Calculated properties

amorphous Al2O3 sandwiched between TiN(001) electrodes with 5.2 additional O atoms/nm², added Si atom (bonded to 5 O at 1.71 to 1.84 Å; 2.2 Å into the amorphous Al2O3 from the electrode's outer plane) at Si on Al's site (2.2 Å into the amorphous Al2O3 from the electrode's outer plane) in a stack by r2SCAN ΔSCF (remark: atoms' shifts narrowly missed their lab check; one small model of the interface; the stack has a lower, rebuilt form; the oxide's binding energies are probably too high) -> core-level Si 2p binding energy (from the Fermi level, calibrated to one measured line) 102.86 eV